Task: estimate the r2SCAN+SOC result for trigonal Zr<sub>6</sub>C (P-31m, no. 162).
Answer: ΔE<sub>f</sub> -0.3 eV per atom

Q: What does vdW-DF-cx give for rhombohedral MgLa<sub>2</sub>HfO<sub>6</sub> (R-3, no. 148) (remark: doubtful: it includes the strain energy of another functional's geometry)?
A: The ΔE<sub>f</sub> is -3.6 eV per atom.

Q: What does rVV10 give for monoclinic C<sub>8</sub>H<sub>4</sub>As<sub>2</sub> (P2<sub>1</sub>/c, no. 14)?
A: The minimum first-shell coordination distance d<sub>min</sub> of As is 1.722 angstrom and the first-shell As bond distance (max.) is 1.722 angstrom.

Q: What does HSE12s give for trigonal Mo<sub>2</sub>CrRuN<sub>4</sub> (P-3m1, no. 164) (P-3m1 ordered phase, 9% dissimilar pairs)?
A: The density of states N(E) averaged over approximately E<sub>F</sub> ± 0.4 eV is 0.495 states/eV per atom.

Task: estimate the DFT (LDA) result for hexagonal FeSi (P6/mmm, no. 191).
Answer: density of states N(E) averaged over approximately E<sub>F</sub> ± 0.2 eV 0.750 states/eV per atom, electron spin polarization in an energy window around E<sub>F</sub> -62.61 % and largest local spin magnetic moment μ<sub>spin</sub> 1.071 μ_B

Task: estimate the HSE06@PBE result for monoclinic ordered GaSe<sub>0.75</sub>S<sub>0.25</sub> (Cm, no. 8).
Answer: calculated E<sub>g</sub>^dir 1.895 eV

Q: What does DFT-PBEsol give for orthorhombic ordered YSc<sub>0.5</sub>Ga<sub>0.5</sub>N<sub>2</sub> (Pmmm, no. 47)?
A: The total energy with respect to the Pmm2-ordered phase is 66.58 meV per atom.

Q: What does DFT-PBEsol give for tetragonal LaY<sub>3</sub>Ag<sub>2</sub> (P4/mmm, no. 123) (+3.6% uniaxial deformation along [110])?
A: The calculated E<sub>gap</sub> is 0.0 eV.